Calculated properties

Within HISS, MgCu4Bi (F-43m) is found to have a Poisson's ratio (Hill average) of 0.334.

Within HSE, BiAu₄Ba (F4̄3m, cubic) is found to have a Poisson's ratio (Hill average) of 0.371.

Within r²SCAN, Be3HgTe4 (P-43m) is found to have a Poisson's ratio (Hill average) of 0.272, a longitudinal speed of sound in a polycrystal of 3.941 km/s, a transverse speed of sound in a polycrystal of 2.207 km/s and an elastic Debye temperature of 248.1 K.

BiAuSr (F4̄3m, cubic) was studied in GGA-PBEsol, where its Poisson's ratio (Hill average) equals 0.321, its longitudinal speed of sound in a polycrystal equals 2.935 km/s, its transverse speed of sound in a polycrystal equals 1.508 km/s and its elastic Debye temperature equals 163.2 K.

Within GGA-PBEsol, CoUSr₂O₆ (Fm3̄m, cubic) is found to have a Poisson's ratio (Hill average) of 0.348, a longitudinal speed of sound in a polycrystal of 5.356 km/s, a transverse speed of sound in a polycrystal of 2.587 km/s and an elastic Debye temperature of 364.2 K.

pyrochlore Sc₂Si₂O₇ was studied in GGA-PBEsol, where its Poisson's ratio (Hill average) equals 0.242, its longitudinal speed of sound in a polycrystal equals 10.48 km/s, its transverse speed of sound in a polycrystal equals 6.117 km/s and its elastic Debye temperature equals 966.9 K.

Ag₅Ni₃ (Cmmm, orthorhombic) was studied in GGA-PBEsol, where its Poisson's ratio (Hill average) equals 0.365, its longitudinal speed of sound in a polycrystal equals 4.420 km/s, its transverse speed of sound in a polycrystal equals 2.037 km/s and its elastic Debye temperature equals 281.6 K.

Ca2NiO4 (Fd-3m) was studied in r²SCAN, where its Poisson's ratio (Hill average) equals 0.317, its longitudinal speed of sound in a polycrystal equals 7.246 km/s, its transverse speed of sound in a polycrystal equals 3.748 km/s and its elastic Debye temperature equals 527.0 K.

Within HISS, Sc₃MgS (Pm3̄m, cubic) is found to have a Poisson's ratio (Hill average) of 0.207.

Cu₃Fe₂Ni₃ (Cmmm, orthorhombic) was studied in r²SCAN, where its Poisson's ratio (Hill average) equals 0.336, its longitudinal speed of sound in a polycrystal equals 5.561 km/s, its transverse speed of sound in a polycrystal equals 2.763 km/s and its elastic Debye temperature equals 411.6 K.

Within GGA-PBEsol, Ni₄Pt₃Fe₂ (C2/m, monoclinic) is found to have a Poisson's ratio (Hill average) of 0.319, a longitudinal speed of sound in a polycrystal of 5.093 km/s, a transverse speed of sound in a polycrystal of 2.624 km/s and an elastic Debye temperature of 379.0 K.

Within GGA-PBEsol, LaK₂O₆At (Fm3̄m, cubic) is found to have a Poisson's ratio (Hill average) of 0.286, a longitudinal speed of sound in a polycrystal of 5.715 km/s, a transverse speed of sound in a polycrystal of 3.127 km/s and an elastic Debye temperature of 410.5 K.

Pt₃PdFe (Cm, monoclinic) was studied in r²SCAN, where its Poisson's ratio (Hill average) equals 0.358, its longitudinal speed of sound in a polycrystal equals 4.404 km/s, its transverse speed of sound in a polycrystal equals 2.070 km/s and its elastic Debye temperature equals 282.8 K.

Ta₃CaBa₄O₁₂ (Im3̄m, cubic) was studied in HSE12s, where its Poisson's ratio (Hill average) equals 0.277.

antiperovskite TlTi₃C was studied in HSE, where its Poisson's ratio (Hill average) equals 0.266, its longitudinal speed of sound in a polycrystal equals 6.031 km/s, its transverse speed of sound in a polycrystal equals 3.408 km/s and its elastic Debye temperature equals 457.3 K.

ScMn3S4 (Pm-3m) was studied in r²SCAN (remark: not the ground state), where its Poisson's ratio (Hill average) equals 0.264, its longitudinal speed of sound in a polycrystal equals 6.292 km/s, its transverse speed of sound in a polycrystal equals 3.564 km/s and its elastic Debye temperature equals 453.7 K.

NiCdCs₂F₆ (Fm3̄m, cubic) was studied in MACE-MPA-0 (machine-learned potential) (remark: not the ground state), where its Poisson's ratio (Hill average) equals 0.260, its longitudinal speed of sound in a polycrystal equals 4.251 km/s, its transverse speed of sound in a polycrystal equals 2.421 km/s and its elastic Debye temperature equals 310.9 K.

Pb₄Co₁₁Si (Pm3̄m, cubic) was studied in GGA-PBEsol, where its Poisson's ratio (Hill average) equals 0.424, its longitudinal speed of sound in a polycrystal equals 4.119 km/s, its transverse speed of sound in a polycrystal equals 1.500 km/s and its elastic Debye temperature equals 213.9 K.

MnVHfSi₂ (C2/m, monoclinic) was studied in GGA-PBEsol, where its Poisson's ratio (Hill average) equals 0.300, its longitudinal speed of sound in a polycrystal equals 5.945 km/s, its transverse speed of sound in a polycrystal equals 3.175 km/s and its elastic Debye temperature equals 436.6 K.

B2 AlRh was studied in r²SCAN, where its Poisson's ratio (Hill average) equals 0.276, its longitudinal speed of sound in a polycrystal equals 6.712 km/s, its transverse speed of sound in a polycrystal equals 3.734 km/s and its elastic Debye temperature equals 523.9 K.

RhMo₃ (Pm3̄n, cubic) was studied in r²SCAN, where its Poisson's ratio (Hill average) equals 0.333, its longitudinal speed of sound in a polycrystal equals 6.285 km/s, its transverse speed of sound in a polycrystal equals 3.143 km/s and its elastic Debye temperature equals 423.3 K.

MoPd12 (Im-3) was studied in GGA-PBEsol, where its Poisson's ratio (Hill average) equals 0.364, its longitudinal speed of sound in a polycrystal equals 4.795 km/s, its transverse speed of sound in a polycrystal equals 2.215 km/s and its elastic Debye temperature equals 300.5 K.

Within r²SCAN, HfZrIr4 (F-43m) is found to have a Poisson's ratio (Hill average) of 0.285, a longitudinal speed of sound in a polycrystal of 5.117 km/s, a transverse speed of sound in a polycrystal of 2.805 km/s and an elastic Debye temperature of 364.4 K.

Within GGA-PBEsol, K₂FrAs (Fm3̄m, cubic) is found to have a Poisson's ratio (Hill average) of 0.294, a longitudinal speed of sound in a polycrystal of 2.397 km/s, a transverse speed of sound in a polycrystal of 1.294 km/s and an elastic Debye temperature of 130.6 K.

ReRb₂Br₆ (Fm3̄m, cubic) was studied in r²SCAN (remark: not the ground state), where its Poisson's ratio (Hill average) equals 0.268, its longitudinal speed of sound in a polycrystal equals 2.267 km/s, its transverse speed of sound in a polycrystal equals 1.276 km/s and its elastic Debye temperature equals 131.9 K.

RuCr₃V₂Mn₂ (Pmmm, orthorhombic) was studied in GGA-PBEsol (remark: doubtful), where its Poisson's ratio (Hill average) equals 0.278, its longitudinal speed of sound in a polycrystal equals 6.787 km/s, its transverse speed of sound in a polycrystal equals 3.763 km/s and its elastic Debye temperature equals 547.9 K.

MnVSn2Se8 (P-1) was studied in r2SCAN+rVV10 (remark: not the ground state), where its Poisson's ratio (Hill average) equals 0.302.

CaBa₃O₄ (Pm3̄m, cubic) was studied in HSE, where its Poisson's ratio (Hill average) equals 0.281, its longitudinal speed of sound in a polycrystal equals 5.066 km/s, its transverse speed of sound in a polycrystal equals 2.796 km/s and its elastic Debye temperature equals 343.9 K.

Cu₃Ti₅ (Im3̄m, cubic) was studied in MACE-MPA-0 (machine-learned potential), where its Poisson's ratio (Hill average) equals 0.337, its longitudinal speed of sound in a polycrystal equals 5.280 km/s, its transverse speed of sound in a polycrystal equals 2.621 km/s and its elastic Debye temperature equals 356.4 K.

Al₂Ti₆C (Fm3̄m, cubic) was studied in SevenNet-l3i5 (machine-learned potential), where its Poisson's ratio (Hill average) equals 0.380, its longitudinal speed of sound in a polycrystal equals 6.238 km/s, its transverse speed of sound in a polycrystal equals 2.745 km/s and its elastic Debye temperature equals 368.3 K.

Within GGA-PBEsol, Sr₂NF (Fd3̄m, cubic) is found to have a Poisson's ratio (Hill average) of 0.245, a longitudinal speed of sound in a polycrystal of 4.897 km/s, a transverse speed of sound in a polycrystal of 2.846 km/s and an elastic Debye temperature of 355.9 K.

GaAuZr (F4̄3m, cubic) was studied in r²SCAN, where its Poisson's ratio (Hill average) equals 0.316, its longitudinal speed of sound in a polycrystal equals 4.563 km/s, its transverse speed of sound in a polycrystal equals 2.369 km/s and its elastic Debye temperature equals 288.5 K.